First-principles data

1. Pd4Pt3Zn2 (#12): r2SCAN unscreened Drude plasma energy 4.35 eV, lowest bare plasma energy over all polarisations 3.04 eV, −ε_1/ε_2 at 633 nm 0.65, solar absorptivity of the opaque material 29 %, VLT (10 nm film) 21 %, width of the hyperbolic frequency range 0.00 eV